Relaxed structures from a DFT study of Ga on Si's site at the Si core of the basal 90° Shockley partial in SiC (P63mc)

They can include metastable forms and reference structures, such as a clean host or a free molecule. Learned potentials proposed many of the starting structures, and made any amorphous part.

The defect in the dipole's cell (C448GaSi447, charge +1), relaxed in r2SCAN:
896
Lattice="19.5304 -20.1947 -1.4829 17.7455 20.1947 1.5496 0 0 12.3107" pbc="T T T"
C 7.01 -2.977 -0.084
Si 5.332 -2.252 -0.102
C 19.102 -17.97 -0.027
Si 20.902 -17.345 -0.031
C 20.982 -15.452 -0.008
C 15.69 -15.424 -0.007
Si 17.465 -14.799 -0.003
Si 22.776 -14.828 -0.003
C 17.499 -12.908 0.016
C 22.813 -12.923 0.022
Si 15.738 -12.272 0.018
Si 21.042 -12.287 0.022
Si 26.388 -12.318 0.045
C 10.428 -10.411 0.026
C 15.735 -10.395 0.035
C 21.051 -10.393 0.04
C 26.399 -10.4 0.05
Si 13.963 -9.775 0.036
Si 19.272 -9.76 0.041
Si 24.619 -9.751 0.047
C 8.647 -7.948 0.006
Si 10.42 -7.353 0.038
C 31.819 -5.324 0.033
Si 6.934 -4.85 -0.032
Si 28.181 -4.593 0.035
C 33.747 -2.816 0.004
C 28.179 -2.61 0.003
Si 31.985 -2.164 -0.004
C 13.94 -7.898 0.052
C 19.249 -7.864 0.059
C 24.615 -7.834 0.061
C 29.976 -7.835 0.053
Si 15.696 -7.257 0.06
Si 21.022 -7.232 0.062
Si 26.4 -7.184 0.062
C 10.412 -5.506 0.062
C 15.644 -5.374 0.084
C 20.967 -5.34 0.082
C 26.387 -5.265 0.076
Si 12.139 -4.817 0.084
Si 17.391 -4.728 0.087
Si 22.737 -4.694 0.083
C 12.083 -2.933 0.131
C 17.277 -2.835 0.108
C 22.611 -2.796 0.113
Si 15.481 -2.219 0.12
Si 20.794 -2.192 0.108
Si 26.214 -2.092 0.118
C 15.258 -0.334 0.147
C 20.598 -0.303 0.116
Si 18.779 0.323 0.115
Si 10.32 -2.406 0.156
Si 13.429 0.278 0.195
Si 24.064 0.374 0.181
C 25.855 -0.218 0.278
C 9.897 -0.573 0.452
C 8.309 -0.558 1.101
C 29.631 -0.199 1.339
C 4.436 -2.874 1.449
Si 7.89 -2.39 1.442
C 2.926 -0.318 1.416
Si 4.758 0.293 1.367
C 4.936 2.183 1.431
Si 6.778 2.767 1.439
Si 18.246 -17.332 1.514
C 23.655 -15.473 1.532
C 18.327 -15.442 1.532
Si 14.835 -14.773 1.534
Si 20.111 -14.812 1.535
Si 7.766 -7.346 1.538
C 7.779 -5.492 1.521
C 31.003 -2.764 1.538
Si 2.712 -2.213 1.453
Si 34.676 -2.19 1.536
Si 29.21 -2.065 1.508
C 34.881 -0.293 1.507
Si 36.685 0.333 1.511
Si 31.419 0.385 1.454
C 31.591 2.274 1.515
Si 33.366 2.885 1.524
Si 28.166 3.031 1.542
C 6.819 4.674 1.494
C 28.179 4.875 1.549
Si 29.949 5.46 1.548
C 12.208 9.774 1.55
Si 10.43 10.431 1.544
C 15.8 12.309 1.531
C 21.099 12.286 1.534
Si 17.584 12.931 1.528
Si 22.87 12.891 1.535
Si 12.244 12.966 1.53
C 17.644 14.825 1.507
C 22.908 14.766 1.512
Si 14.104 15.478 1.508
Si 19.435 15.452 1.502
C 19.553 17.35 1.471
Si 17.811 17.994 1.475
C 14.856 -12.893 1.553
C 20.15 -12.914 1.556
C 25.487 -12.948 1.576
Si 13.093 -12.266 1.555
Si 18.384 -12.281 1.558
Si 23.712 -12.297 1.567
C 13.087 -10.403 1.57
C 18.387 -10.394 1.576
C 23.724 -10.392 1.582
Si 11.313 -9.801 1.568
Si 16.614 -9.763 1.578
Si 21.942 -9.756 1.582
Si 27.291 -9.753 1.592
C 11.301 -7.942 1.578
C 16.587 -7.875 1.596
C 21.927 -7.852 1.599
C 27.297 -7.826 1.598
Si 13.053 -7.295 1.593
Si 18.351 -7.242 1.601
Si 23.707 -7.212 1.601
Si 29.081 -7.181 1.588
C 13.018 -5.423 1.619
C 18.294 -5.355 1.621
C 23.665 -5.31 1.618
C 29.096 -5.243 1.577
Si 9.542 -4.915 1.602
Si 14.752 -4.751 1.627
Si 20.052 -4.715 1.624
Si 30.926 -4.669 1.566
Si 25.447 -4.649 1.62
C 19.931 -2.82 1.644
Si 18.124 -2.203 1.648
C 10.511 2.084 1.648
C 15.941 2.201 1.645
C 21.249 2.23 1.637
C 26.432 2.396 1.635
Si 12.305 2.768 1.645
Si 17.702 2.837 1.633
Si 22.981 2.883 1.636
C 12.238 4.671 1.602
C 17.616 4.726 1.606
C 22.92 4.766 1.606
Si 8.627 5.285 1.56
Si 14.021 5.33 1.601
Si 19.378 5.367 1.602
Si 24.657 5.446 1.596
C 8.636 7.216 1.554
C 13.993 7.238 1.577
C 19.34 7.259 1.58
C 24.641 7.311 1.578
C 29.954 7.325 1.564
Si 12.205 7.861 1.568
Si 17.558 7.88 1.576
Si 22.866 7.902 1.578
Si 28.18 7.93 1.567
C 17.551 9.771 1.556
C 22.855 9.771 1.562
Si 15.776 10.406 1.55
Si 21.087 10.401 1.555
Si 26.397 10.386 1.566
C 9.557 -3.086 1.666
C 14.651 -2.859 1.658
C 25.354 -2.745 1.665
Si 12.868 -2.259 1.679
Si 23.486 -2.164 1.652
C 17.927 -0.316 1.657
C 23.223 -0.279 1.695
Si 16.109 0.309 1.675
Si 21.421 0.338 1.665
C 12.579 -0.377 1.761
Si 10.706 0.186 1.891
Si 26.623 0.548 1.864
Si 7.492 0.207 2.748
Si 28.827 0.547 2.827
C 5.618 -0.36 2.877
Si 20.9 -17.346 3.048
Si 6.934 -4.85 3.045
C 7.011 -2.978 2.994
Si 5.332 -2.252 2.975
C 32.234 -0.267 3.005
Si 2.071 0.321 2.966
Si 34.034 0.349 3.038
C 7.685 2.104 2.968
C 2.237 2.212 2.987
Si 4.055 2.826 2.979
Si 5.93 5.331 3.034
C 14.978 14.838 3.05
C 20.288 14.809 3.046
Si 22.07 15.424 3.042
Si 16.781 15.463 3.044
C 16.898 17.362 3.021
C 19.097 -17.97 3.052
C 20.981 -15.453 3.07
C 15.686 -15.425 3.07
Si 17.463 -14.8 3.073
Si 22.776 -14.828 3.075
C 17.497 -12.908 3.093
C 22.813 -12.924 3.1
Si 15.737 -12.273 3.095
Si 21.041 -12.287 3.099
Si 26.388 -12.318 3.122
C 10.428 -10.413 3.104
C 15.735 -10.396 3.113
C 21.051 -10.392 3.117
C 26.398 -10.401 3.127
Si 13.963 -9.776 3.113
Si 19.272 -9.76 3.119
Si 24.619 -9.751 3.125
C 8.648 -7.948 3.083
C 13.94 -7.899 3.13
C 19.249 -7.864 3.137
C 24.615 -7.833 3.138
C 29.975 -7.832 3.128
Si 10.42 -7.353 3.116
Si 15.696 -7.257 3.138
Si 21.022 -7.232 3.14
Si 26.399 -7.186 3.138
C 10.412 -5.505 3.14
C 26.384 -5.263 3.149
C 31.814 -5.321 3.107
Si 28.178 -4.588 3.111
C 33.735 -2.814 3.077
C 28.169 -2.606 3.081
Si 31.967 -2.159 3.065
C 34.204 2.238 3.06
C 29.009 2.394 3.054
Si 9.545 2.691 3.139
Si 30.769 2.948 3.056
C 9.528 4.624 3.118
C 14.937 4.709 3.146
C 20.275 4.739 3.145
C 25.543 4.841 3.132
C 30.812 4.818 3.08
Si 11.321 5.294 3.132
Si 16.71 5.353 3.141
Si 22.026 5.388 3.139
Si 27.297 5.477 3.095
C 11.311 7.217 3.109
C 16.673 7.251 3.118
C 21.996 7.272 3.119
C 27.294 7.333 3.104
Si 9.53 7.861 3.094
Si 14.885 7.871 3.113
Si 20.218 7.887 3.116
Si 25.518 7.922 3.113
C 9.537 9.783 3.082
C 14.883 9.77 3.093
C 20.207 9.769 3.097
C 25.511 9.779 3.106
Si 13.106 10.412 3.087
Si 18.437 10.405 3.092
Si 23.736 10.392 3.098
C 13.129 12.324 3.071
C 18.457 12.3 3.071
C 23.739 12.263 3.079
Si 14.921 12.94 3.067
Si 20.233 12.92 3.069
C 15.643 -5.374 3.161
C 20.966 -5.339 3.159
Si 12.139 -4.817 3.162
Si 17.391 -4.727 3.164
Si 22.736 -4.697 3.162
C 12.084 -2.933 3.209
C 17.276 -2.834 3.186
C 22.616 -2.8 3.186
Si 10.32 -2.406 3.234
Si 15.481 -2.219 3.198
Si 20.788 -2.19 3.185
Si 26.221 -2.085 3.192
C 15.259 -0.333 3.225
C 20.575 -0.304 3.199
Si 18.769 0.323 3.196
Si 24.036 0.371 3.245
C 13.248 2.17 3.197
C 18.606 2.215 3.176
C 23.864 2.264 3.179
Si 15.021 2.817 3.18
Si 20.353 2.854 3.17
Si 25.56 2.983 3.16
C 25.83 -0.221 3.347
Si 13.43 0.279 3.273
C 9.897 -0.573 3.53
C 8.309 -0.558 4.179
C 29.611 -0.204 4.409
Si 4.759 0.293 4.445
C 4.436 -2.874 4.527
Si 7.89 -2.39 4.519
Si 2.713 -2.213 4.531
C 2.928 -0.318 4.494
Si 31.396 0.386 4.517
C 4.936 2.183 4.509
Si 6.778 2.767 4.516
C 17.999 19.892 4.533
Si 18.242 -17.332 4.592
C 23.655 -15.473 4.61
C 18.323 -15.442 4.61
Si 14.833 -14.773 4.61
Si 20.11 -14.812 4.612
C 14.855 -12.894 4.631
C 20.149 -12.915 4.634
Si 13.092 -12.268 4.632
Si 18.383 -12.282 4.635
Si 23.712 -12.297 4.644
C 13.087 -10.405 4.648
Si 11.313 -9.802 4.645
Si 7.766 -7.346 4.616
C 7.779 -5.492 4.599
Si 30.922 -4.67 4.641
C 30.994 -2.765 4.613
Si 34.666 -2.189 4.61
Si 29.201 -2.071 4.587
C 34.857 -0.291 4.589
Si 36.675 0.334 4.591
C 31.583 2.273 4.588
Si 33.36 2.884 4.597
Si 28.162 3.032 4.6
C 6.819 4.674 4.572
C 28.178 4.873 4.623
Si 8.627 5.284 4.638
Si 29.948 5.458 4.62
C 8.635 7.216 4.632
C 29.953 7.323 4.641
Si 12.204 7.861 4.646
Si 28.18 7.927 4.644
C 12.208 9.774 4.628
C 17.551 9.771 4.634
C 22.856 9.77 4.639
Si 10.43 10.431 4.62
Si 15.776 10.406 4.629
Si 21.087 10.4 4.633
Si 26.397 10.386 4.644
C 15.801 12.309 4.609
C 21.099 12.285 4.612
Si 17.585 12.931 4.606
Si 22.871 12.89 4.613
Si 12.243 12.968 4.606
C 17.645 14.825 4.586
C 22.908 14.766 4.59
Si 14.1 15.48 4.584
Si 19.435 15.452 4.58
C 19.554 17.35 4.55
Si 17.811 17.994 4.554
C 25.487 -12.948 4.654
C 18.387 -10.395 4.653
C 23.724 -10.393 4.659
Si 16.613 -9.763 4.655
Si 21.942 -9.757 4.66
Si 27.291 -9.754 4.669
C 11.302 -7.943 4.655
C 16.587 -7.875 4.674
C 21.926 -7.853 4.676
C 27.296 -7.827 4.674
Si 13.054 -7.295 4.671
Si 18.351 -7.243 4.678
Si 23.706 -7.214 4.68
Si 29.079 -7.182 4.664
C 13.018 -5.423 4.697
C 18.293 -5.355 4.699
C 23.663 -5.313 4.697
C 29.093 -5.245 4.651
Si 9.542 -4.915 4.68
Si 14.752 -4.751 4.705
Si 20.052 -4.715 4.703
Si 25.444 -4.657 4.695
C 9.557 -3.086 4.744
C 14.652 -2.859 4.736
C 19.93 -2.82 4.722
C 25.347 -2.753 4.711
Si 18.124 -2.202 4.726
Si 23.478 -2.17 4.728
C 17.925 -0.316 4.74
Si 21.405 0.339 4.741
C 10.511 2.084 4.725
C 15.94 2.201 4.724
C 21.247 2.231 4.714
C 26.425 2.401 4.696
Si 12.305 2.768 4.723
Si 17.701 2.837 4.712
Si 22.977 2.886 4.706
C 12.238 4.67 4.68
C 17.616 4.726 4.685
C 22.92 4.767 4.682
Si 14.021 5.33 4.679
Si 19.378 5.367 4.68
Si 24.658 5.443 4.667
C 13.993 7.238 4.655
C 19.34 7.259 4.658
C 24.643 7.307 4.655
Si 17.558 7.88 4.654
Si 22.866 7.901 4.655
Si 12.868 -2.259 4.757
C 12.579 -0.377 4.839
C 23.203 -0.283 4.765
Si 16.108 0.309 4.756
Si 26.597 0.555 4.899
Si 10.706 0.186 4.969
Si 7.492 0.207 5.826
Si 28.779 0.558 5.862
C 5.619 -0.36 5.955
Si 2.071 0.321 6.041
C 7.685 2.104 6.045
C 19.097 -17.97 6.127
Si 20.901 -17.346 6.124
C 20.981 -15.453 6.147
C 15.682 -15.423 6.149
Si 6.934 -4.85 6.123
C 7.011 -2.978 6.071
Si 5.333 -2.252 6.053
Si 31.958 -2.164 6.141
C 32.174 -0.263 6.096
Si 34.017 0.353 6.124
C 2.238 2.212 6.064
C 34.192 2.24 6.139
C 29.005 2.389 6.12
Si 4.055 2.825 6.056
Si 30.763 2.95 6.122
Si 5.93 5.33 6.112
C 13.128 12.326 6.148
C 18.458 12.3 6.149
Si 14.92 12.942 6.145
Si 20.234 12.92 6.147
C 14.976 14.841 6.126
C 20.289 14.809 6.124
Si 22.07 15.424 6.12
Si 16.778 15.464 6.121
C 16.892 17.365 6.097
Si 17.463 -14.799 6.152
Si 22.776 -14.828 6.153
C 17.496 -12.908 6.171
C 22.813 -12.924 6.178
Si 15.736 -12.274 6.173
Si 21.041 -12.288 6.176
Si 26.388 -12.318 6.2
C 10.429 -10.413 6.181
C 15.734 -10.397 6.19
C 21.05 -10.394 6.194
C 26.398 -10.401 6.205
Si 13.963 -9.776 6.19
Si 19.272 -9.76 6.196
Si 24.618 -9.752 6.202
C 8.648 -7.949 6.161
C 13.94 -7.899 6.207
C 19.248 -7.865 6.214
C 24.613 -7.837 6.215
C 29.975 -7.835 6.203
Si 10.42 -7.353 6.193
Si 15.696 -7.257 6.215
Si 21.021 -7.233 6.219
Si 26.398 -7.189 6.215
C 10.412 -5.506 6.217
C 15.644 -5.374 6.239
C 20.965 -5.341 6.237
C 26.381 -5.273 6.223
C 31.812 -5.318 6.184
Si 12.139 -4.817 6.239
Si 17.392 -4.728 6.242
Si 22.735 -4.697 6.244
Si 28.173 -4.601 6.189
C 33.729 -2.807 6.152
C 28.159 -2.621 6.158
Si 9.545 2.691 6.216
Si 20.356 2.853 6.25
Si 25.559 2.993 6.213
C 9.528 4.624 6.195
C 14.937 4.709 6.224
C 20.277 4.739 6.224
C 25.544 4.841 6.209
C 30.808 4.816 6.156
Si 11.321 5.294 6.209
Si 16.709 5.353 6.219
Si 22.027 5.389 6.217
Si 27.301 5.471 6.172
C 11.311 7.217 6.187
C 16.672 7.251 6.196
C 21.996 7.272 6.197
C 27.296 7.327 6.183
Si 9.53 7.861 6.171
Si 14.885 7.871 6.191
Si 20.218 7.887 6.194
Si 25.519 7.919 6.191
C 9.537 9.783 6.159
C 14.883 9.771 6.17
C 20.208 9.769 6.175
C 25.512 9.776 6.184
Si 13.105 10.413 6.164
Si 18.437 10.404 6.169
Si 23.737 10.39 6.176
C 23.739 12.261 6.157
C 12.084 -2.933 6.286
C 17.278 -2.835 6.265
C 22.607 -2.798 6.263
Si 10.32 -2.406 6.311
Si 15.482 -2.219 6.277
Si 20.789 -2.192 6.263
Si 26.199 -2.123 6.262
C 15.258 -0.334 6.304
C 20.584 -0.303 6.286
Si 18.772 0.323 6.279
Si 23.998 0.377 6.303
C 13.247 2.17 6.275
C 18.608 2.215 6.256
C 23.865 2.269 6.253
Si 15.021 2.817 6.258
C 25.799 -0.235 6.377
Si 13.429 0.279 6.351
C 9.897 -0.573 6.607
C 8.309 -0.558 7.256
C 29.375 -0.194 7.535
Si 4.759 0.293 7.522
C 4.436 -2.875 7.604
Si 7.89 -2.39 7.597
Si 2.713 -2.213 7.608
C 2.928 -0.318 7.57
Si 31.398 0.421 7.622
C 4.936 2.183 7.586
Si 6.778 2.767 7.594
C 6.819 4.674 7.649
C 19.552 17.35 7.627
Si 17.81 17.995 7.63
C 18.001 19.891 7.607
Si 18.246 -17.331 7.668
C 23.655 -15.473 7.687
C 18.325 -15.442 7.687
Si 14.834 -14.774 7.692
Si 20.111 -14.812 7.69
C 14.853 -12.895 7.709
C 20.149 -12.914 7.711
C 25.487 -12.948 7.732
Si 13.091 -12.266 7.711
Si 18.383 -12.282 7.713
Si 23.712 -12.297 7.722
C 13.087 -10.404 7.725
C 18.387 -10.395 7.731
C 23.724 -10.393 7.737
Si 11.313 -9.801 7.723
Si 16.614 -9.763 7.733
Si 21.941 -9.758 7.737
Si 27.29 -9.752 7.748
C 11.302 -7.942 7.733
Si 7.766 -7.346 7.694
Si 13.054 -7.295 7.748
Si 29.081 -7.186 7.74
C 7.779 -5.492 7.677
C 29.097 -5.258 7.724
Si 30.919 -4.667 7.717
C 25.306 -2.785 7.731
C 30.997 -2.746 7.68
Si 34.667 -2.189 7.686
Si 29.182 -2.115 7.683
C 34.867 -0.291 7.656
Si 36.681 0.334 7.662
C 31.564 2.287 7.673
Si 33.361 2.89 7.679
Si 28.176 3.012 7.671
C 28.178 4.854 7.706
Si 8.627 5.285 7.716
Si 24.661 5.44 7.748
Si 29.947 5.453 7.699
C 8.636 7.216 7.709
C 13.993 7.238 7.732
C 19.34 7.259 7.736
C 24.644 7.305 7.733
C 29.952 7.318 7.719
Si 12.204 7.861 7.724
Si 17.558 7.88 7.732
Si 22.867 7.9 7.733
Si 28.18 7.928 7.721
C 12.208 9.774 7.705
C 17.551 9.771 7.712
C 22.857 9.769 7.717
Si 10.43 10.431 7.697
Si 15.776 10.406 7.706
Si 21.088 10.4 7.711
Si 26.397 10.385 7.721
C 15.8 12.309 7.686
C 21.1 12.285 7.69
Si 17.584 12.931 7.684
Si 22.871 12.89 7.691
Si 12.241 12.968 7.683
C 17.644 14.825 7.663
C 22.908 14.765 7.667
Si 14.097 15.483 7.66
Si 19.435 15.452 7.657
C 16.587 -7.875 7.751
C 21.924 -7.857 7.754
C 27.295 -7.825 7.753
Si 18.351 -7.243 7.756
Si 23.703 -7.217 7.758
C 13.018 -5.423 7.774
C 18.294 -5.356 7.777
C 23.659 -5.324 7.775
Si 9.542 -4.915 7.757
Si 14.752 -4.751 7.782
Si 20.053 -4.716 7.781
Si 25.437 -4.653 7.768
C 9.557 -3.086 7.822
C 14.652 -2.859 7.814
C 19.935 -2.821 7.802
Si 12.868 -2.259 7.835
Si 18.126 -2.203 7.805
Si 23.501 -2.182 7.802
C 17.926 -0.317 7.82
Si 16.109 0.308 7.834
Si 21.425 0.339 7.83
C 10.511 2.084 7.803
C 15.941 2.201 7.802
C 21.256 2.231 7.794
C 26.44 2.388 7.759
Si 12.305 2.768 7.801
Si 17.702 2.837 7.791
Si 22.983 2.893 7.787
C 12.238 4.671 7.758
C 17.617 4.726 7.763
C 22.923 4.769 7.76
Si 14.021 5.33 7.756
Si 19.378 5.367 7.758
C 12.579 -0.377 7.917
C 23.25 -0.278 7.862
Si 26.39 0.586 7.877
Si 10.706 0.186 8.046
Si 7.492 0.207 8.903
C 5.618 -0.36 9.033
C 7.011 -2.978 9.149
Si 5.333 -2.252 9.131
Si 2.072 0.321 9.118
Si 29.03 0.575 9.137
C 7.685 2.104 9.123
C 2.238 2.212 9.14
Si 4.055 2.826 9.133
C 19.1 -17.97 9.204
Si 20.902 -17.345 9.201
C 20.982 -15.452 9.225
C 15.688 -15.423 9.226
Si 17.465 -14.798 9.23
Si 22.776 -14.828 9.23
C 17.498 -12.908 9.249
C 8.648 -7.948 9.239
Si 6.934 -4.85 9.201
C 33.734 -2.809 9.23
C 28.308 -2.685 9.244
Si 31.965 -2.165 9.219
C 32.212 -0.262 9.154
Si 34.036 0.352 9.188
C 34.198 2.24 9.213
C 28.98 2.38 9.231
Si 30.777 2.957 9.228
C 30.802 4.816 9.24
Si 5.93 5.331 9.189
Si 9.53 7.861 9.249
C 9.537 9.784 9.237
C 14.883 9.771 9.248
Si 13.105 10.413 9.241
Si 18.437 10.404 9.247
C 13.127 12.326 9.225
C 18.458 12.3 9.226
C 23.739 12.261 9.235
Si 14.92 12.942 9.221
Si 20.234 12.92 9.224
C 14.975 14.842 9.202
C 20.289 14.809 9.201
Si 22.07 15.424 9.197
Si 16.778 15.464 9.198
C 16.892 17.364 9.173
C 22.813 -12.923 9.255
Si 15.737 -12.273 9.251
Si 21.041 -12.287 9.255
Si 26.388 -12.318 9.278
C 10.428 -10.412 9.258
C 15.735 -10.396 9.267
C 21.05 -10.394 9.272
C 26.399 -10.401 9.283
Si 13.963 -9.775 9.268
Si 19.272 -9.76 9.274
Si 24.619 -9.751 9.28
C 13.94 -7.899 9.285
C 19.248 -7.865 9.292
C 24.615 -7.835 9.294
C 29.974 -7.833 9.283
Si 10.42 -7.353 9.271
Si 15.696 -7.257 9.293
Si 21.021 -7.233 9.296
Si 26.399 -7.176 9.295
C 10.412 -5.506 9.295
C 15.644 -5.375 9.316
C 20.967 -5.341 9.315
C 26.387 -5.254 9.306
C 31.813 -5.317 9.259
Si 12.139 -4.817 9.317
Si 17.392 -4.728 9.32
Si 22.739 -4.7 9.32
Si 28.203 -4.602 9.272
C 17.277 -2.835 9.342
C 22.627 -2.802 9.345
Si 20.801 -2.195 9.342
Ga 26.309 -2.126 9.344
C 18.611 2.215 9.332
C 23.877 2.283 9.333
Si 9.545 2.691 9.294
Si 15.021 2.817 9.336
Si 20.359 2.854 9.328
Si 25.58 2.983 9.343
C 9.528 4.624 9.273
C 14.937 4.709 9.301
C 20.278 4.739 9.301
C 25.553 4.834 9.285
Si 11.32 5.294 9.287
Si 16.709 5.353 9.297
Si 22.029 5.388 9.297
Si 27.304 5.474 9.253
C 11.311 7.217 9.265
C 16.672 7.252 9.274
C 21.997 7.271 9.275
C 27.297 7.329 9.258
Si 14.884 7.871 9.268
Si 20.218 7.887 9.272
Si 25.52 7.92 9.268
C 20.208 9.769 9.253
C 25.512 9.776 9.261
Si 23.737 10.39 9.254
C 12.083 -2.933 9.364
Si 10.32 -2.406 9.389
Si 15.482 -2.219 9.354
C 15.258 -0.334 9.381
C 20.591 -0.306 9.361
Si 13.429 0.278 9.429
Si 18.776 0.322 9.355
Si 24.076 0.414 9.395
C 13.247 2.17 9.352
C 26.067 -0.107 9.488
C 9.897 -0.573 9.685
C 8.309 -0.558 10.334
C 2.928 -0.318 10.648
C 29.658 -0.22 10.625
Si 4.758 0.293 10.6
Si 18.249 -17.331 10.747
C 4.436 -2.874 10.682
Si 7.89 -2.39 10.675
Si 2.713 -2.213 10.686
Si 29.241 -2.109 10.75
C 34.872 -0.292 10.731
Si 36.683 0.334 10.739
Si 31.456 0.39 10.713
C 4.936 2.183 10.664
Si 6.778 2.767 10.671
C 6.819 4.675 10.727
C 17.644 14.825 10.74
C 22.908 14.766 10.745
Si 14.099 15.482 10.738
Si 19.435 15.452 10.735
C 19.553 17.35 10.704
Si 17.81 17.995 10.707
C 18.001 19.891 10.682
C 23.655 -15.473 10.765
C 18.327 -15.441 10.765
Si 14.837 -14.769 10.771
Si 20.112 -14.811 10.768
C 14.857 -12.891 10.787
C 20.15 -12.914 10.789
C 25.487 -12.948 10.809
Si 13.094 -12.264 10.79
Si 18.384 -12.281 10.791
Si 23.712 -12.297 10.8
C 13.088 -10.402 10.803
C 18.387 -10.394 10.809
C 23.724 -10.392 10.815
Si 11.313 -9.801 10.801
Si 16.614 -9.763 10.811
Si 21.942 -9.757 10.815
Si 27.291 -9.751 10.825
C 11.301 -7.942 10.811
C 16.587 -7.875 10.829
C 21.926 -7.855 10.832
C 27.297 -7.824 10.83
Si 7.766 -7.346 10.771
Si 13.054 -7.295 10.826
Si 18.351 -7.243 10.834
Si 23.705 -7.214 10.835
Si 29.083 -7.185 10.825
C 7.779 -5.492 10.754
C 29.104 -5.259 10.817
Si 9.542 -4.915 10.835
Si 30.932 -4.675 10.804
C 31.031 -2.77 10.785
Si 34.671 -2.19 10.766
C 31.587 2.277 10.752
Si 33.369 2.889 10.759
Si 28.162 3.046 10.807
C 12.238 4.671 10.835
C 17.617 4.726 10.84
C 22.924 4.767 10.839
C 28.182 4.881 10.785
Si 8.627 5.285 10.793
Si 14.021 5.33 10.834
Si 19.378 5.367 10.836
Si 24.663 5.44 10.829
Si 29.95 5.464 10.788
C 8.636 7.216 10.787
C 13.993 7.238 10.81
C 19.34 7.259 10.814
C 24.645 7.305 10.809
C 29.955 7.326 10.798
Si 12.204 7.861 10.801
Si 17.558 7.88 10.809
Si 22.868 7.9 10.81
Si 28.18 7.929 10.8
C 12.208 9.774 10.783
C 17.551 9.771 10.789
C 22.857 9.769 10.795
Si 10.43 10.432 10.775
Si 15.776 10.406 10.783
Si 21.088 10.4 10.788
Si 26.397 10.386 10.799
C 15.8 12.309 10.763
C 21.1 12.285 10.767
Si 17.584 12.931 10.761
Si 22.871 12.89 10.768
Si 12.241 12.969 10.76
C 13.018 -5.423 10.852
C 18.294 -5.356 10.855
C 23.662 -5.32 10.852
Si 14.752 -4.751 10.86
Si 20.053 -4.716 10.858
Si 25.44 -4.64 10.863
C 9.557 -3.086 10.899
C 14.651 -2.859 10.891
C 19.935 -2.822 10.878
Si 12.867 -2.259 10.912
Si 18.127 -2.204 10.881
Si 23.509 -2.18 10.893
C 17.927 -0.317 10.894
C 23.284 -0.28 10.917
Si 16.109 0.308 10.91
Si 21.442 0.341 10.891
C 10.511 2.084 10.881
C 15.942 2.201 10.879
C 21.259 2.231 10.868
C 26.437 2.423 10.892
Si 12.305 2.768 10.878
Si 17.703 2.837 10.867
Si 22.988 2.889 10.875
C 25.31 -2.77 10.96
C 12.579 -0.377 10.994
Si 10.706 0.186 11.124
Si 26.663 0.59 11.139
Si 7.492 0.207 11.981
C 5.617 -0.359 12.111
Si 28.848 0.561 12.105
C 32.254 -0.269 12.246
Si 2.072 0.321 12.196
C 7.684 2.104 12.201
C 2.238 2.212 12.218
Si 4.055 2.826 12.211
Si 34.05 0.349 12.275
C 34.207 2.239 12.293
C 29.022 2.406 12.301
Si 30.777 2.956 12.303
C 30.816 4.823 12.316
Si 5.93 5.331 12.267
Si 27.298 5.48 12.335
C 11.311 7.218 12.342
C 27.295 7.335 12.337
Si 9.53 7.862 12.327
Si 14.885 7.871 12.346
Si 20.218 7.887 12.349
Si 25.518 7.921 12.346
C 9.537 9.784 12.315
C 14.883 9.771 12.325
C 20.207 9.769 12.33
C 25.511 9.778 12.339
Si 13.105 10.413 12.319
Si 18.437 10.405 12.324
Si 23.736 10.391 12.331
C 13.127 12.327 12.302
C 18.457 12.3 12.303
C 23.739 12.262 12.312
Si 14.92 12.942 12.299
Si 20.234 12.92 12.302
C 14.976 14.84 12.28
C 20.289 14.809 12.279
Si 22.07 15.424 12.275
Si 16.779 15.464 12.276
C 16.895 17.363 12.251
C 13.247 2.17 12.43
C 18.61 2.215 12.408
C 23.87 2.266 12.416
Si 9.545 2.691 12.372
Si 15.021 2.817 12.413
Si 20.358 2.852 12.404
Si 25.563 2.993 12.418
C 9.528 4.624 12.351
C 14.937 4.709 12.379
C 20.278 4.738 12.378
C 25.543 4.847 12.372
Si 11.321 5.294 12.365
Si 16.709 5.353 12.374
Si 22.028 5.388 12.374
C 16.672 7.252 12.351
C 21.997 7.272 12.352
C 18.002 19.891 13.761
